First-principles data

MgCd2ZnSe4 (I-4)
functional: r²SCAN
net spin moment: 0.0 μB per atom

I3LiSn (Cmc21, No. 36)
functional: HSE06+D3
ΔHf: -0.8 eV/atom

BiSc4Te3 (P-6m2, No. 187)
functional: r2SCAN+rVV10
ρ: 6.18 g/cm³
formation energy with respect to competing phases: 4 meV/atom
energy of cohesion: 4.61 eV/atom
density of states at the Fermi energy: 0.53 per eV per atom

KLiP2O6 (C2/c)
functional: HSE06 with spin-orbit coupling
calculated bandgap energy: 7.3 eV

Ca2Cu6As5 (C2/m)
functional: r²SCAN
calculated bandgap energy: 0.0 eV

Ruddlesden-Popper dibarium stannate (I4/mmm, No. 139)
functional: r²SCAN
modulus of elasticity in shear: 56 GPa
Young's modulus: 144 GPa

CdMg2Se3 (Cc, No. 9), element: Cd
functional: r2SCAN+rVV10, harmonic
square root of the one-axis MSD of cadmium atoms at 298 K calculated with the r²SCAN functional: 0.144 angstrom

orthorhombic NGO
functional: HSE06
remark: 4f levels left out
calculated bandgap energy: 5.6 eV
experiment: band gap 3.8 eV (single crystal)

KSbO3 (R-3)
functional: HSE06
calculated minimum direct energy gap: 4.59 eV
calculated band-gap energy (incl. SOC): 4.40 eV

CoGeNa2O4 (Pmn21, No. 31), start: HSE06
functional: spin-polarised G₀W₀@HSE06 (with r2SCAN+U's spin-orbit coupling added)
G0W0(HSE06) quasiparticle gap including SOC: 4.13 eV
conduction-band-edge exchange splitting ΔEex (G₀W₀/HSE06 + SOC): 0.00 eV
E(lowest empty d) − E_CBM (G₀W₀/HSE06 + SOC): 2.13 eV

O6Se2Ti (P21/c, No. 14)
functional: r²SCAN
ρ: 3.47 g/cm³
formation energy with respect to competing phases: -54 meV/atom
energy of cohesion: 4.59 eV/atom

Rb3Ag3P2 (R-3m)
functional: r²SCAN
ΔHf: -0.4 eV/atom

Ho2O2Sb (I4/mmm, No. 139)
functional: r²SCAN
bulk modulus B: 84 GPa

Re2AlSi3 (P4mm)
functional: r²SCAN
√⟨v_F²⟩: 6.09 10⁵ m/s

Al3As4Ga (P-43m, No. 215)
functional: HSE06
V/N: 23 Å³ per atom

Ba2Cu2Se5Th (10-1) (C2/m, No. 12)
functional: r2SCAN+rVV10
surface energy σ: 0.5 J m⁻²